Calculated properties

Task: estimate the r2SCAN meta-GGA result for the Hf3Zn2 (101) surface [P4/mmm, No. 123] (6.3 Å thick film).
Answer: WF 4.1 eV

Q: What does HSE06 hybrid DFT give for the VPd11 (010) surface [Cmmm, No. 65] (5.8 Å thick film)?
A: The WF is 5.0 eV.

Q: What does r²SCAN+rVV10 give for the (100) surface of LaZnNiGe2 [I-4m2] (8.3 Å film)?
A: The WF is 4.0 eV.

Task: estimate the r2SCAN meta-GGA result for the YbFe4Ge2 (100) surface [P4_2/mnm, No. 136] (7.1 Å thick film) (remark: doubtful).
Answer: WF 4.5 eV

Task: estimate the DFT (PBEsol) result for the Ta6CrRu (100) surface [I4/mmm, No. 139] (8.9 Å thick film).
Answer: WF 4.7 eV

Q: What does optB88-vdW give for a (110)-oriented film of Zr3Ag5 (~7 Å thick, outermost Ag replaced by Zn)?
A: The WF is 3.3 eV.

Q: What does WC give for the (110) surface of Y3Au2Zn [P4/mmm] (12.6 Å film)?
A: The WF is 3.4 eV.

Task: estimate the r2SCAN meta-GGA result for the neutral Rh vacancy in a sheet of GeRhTe3 (cell size N_atoms = 30) (remark: doubtful: a missing or small moment may come from starting with too little spin, or none).
Answer: WF 5.1 eV